Calculated properties

Calculations on TaNbCo3Cu (R3m) (+3% biaxial strain in the (0001) plane) with rev-vdW-DF2 yield a volume per atom of 13.2 Å³/atom. Calculations on ordered Hf0.5Ti0.5C (P4/mmm) with PET-OMAD-S (machine-learned potential) (remark: without LO-TO splitting) yield an ω_max(Γ) of 646 cm^-1. Calculations on Cu2 S3 Se1 Si1 Sr1 (P1) with HSE06 yield a computed band-gap energy of 2.62 eV. With PBEsol, we obtain for Mo1 Ru2 Ti3 (P4/mmm) a min. optical phonon freq. at Γ (imag. as negative) of 107.0 cm^-1, a phonon-limited basal-plane resistivity at 300 K of 11.37 μΩ cm, a ρ_ph(300 K) along c of 15.89 μΩ cm, an electron-phonon coupling strength λ of 0.370 and an electron mean free path at 300 K of 8.814 nm. With PBEsol, we obtain for C3 Si2 Ti1 (P3m1) an elastic stiffness coefficient c13 of 91.39 GPa, an elastic stiffness coefficient c33 of 422.0 GPa, an elastic stiffness coefficient c44 of 32.80 GPa, a Poisson's ratio (Voigt–Reuss–Hill average) of 0.321, a v_L (polycrystal) of 9.406 km s⁻¹ and a S-wave velocity of the polycrystalline material of 4.827 km s⁻¹. With PET-OMat-S (machine-learned potential), we obtain for Fe1 Te4 Zn3 (P-42m) a bulk modulus B of 45 GPa. Calculations on Hf1 Mn1 Ni1 Ti1 (P4mm) with r2SCAN+rVV10 yield a volume per atom of 14.3 Å³/atom. With PBEsol, we obtain for GaAl2PAs2 (P3m1) an enthalpy of formation of -0.43 eV per atom.